Computed values

[r2SCAN with semicore states] amorphous In-Zn oxide (In:Zn = 1:5), defect-free (remark: such values missed their lab check; a learned potential made the glass): mean size of the quadrupole coupling C_Q of ¹⁷O (mean over 6 quenched samples) = 2.41 MHz, mean size of the quadrupole coupling C_Q of ¹⁷O (lowest of 6 quenched samples) = 2.31 MHz, mean size of the quadrupole coupling C_Q of ¹⁷O (highest of 6 quenched samples) = 2.54 MHz, scatter (1σ) of the mean size of the quadrupole coupling C_Q of ¹⁷O (over 6 quenched samples) = 0.08 MHz, mean size of the quadrupole coupling C_Q of ⁶⁷Zn (mean over 6 quenched samples) = 20.7 MHz, mean size of the quadrupole coupling C_Q of ⁶⁷Zn (lowest of 6 quenched samples) = 19.6 MHz
[r2SCAN+rVV10] a free-standing (100) film of 6 cation layers cut from polar orthorhombic (Pca21) ZrO2, polar axis c, with 1 × (3 O replaced by 2 N) on each face per 26 Å² cell (remark: not checked against measurements): polar displacement in the film's middle as a share of the bulk's (along the bulk's direction) = 82 %, polar displacement of the cations relative to the anions in the film's middle (in-plane magnitude) = 0.239 Å